Simulation summary

| formula | symmetry | method | formation energy [eV per atom] |
|---|---|---|---|
| HfSn3S4Se4 | Cm, no. 8 | r2SCAN+D3(BJ) | -0.8 |
| NaSi6 | Cmcm, no. 63 | DFT-LDA | 0.0 |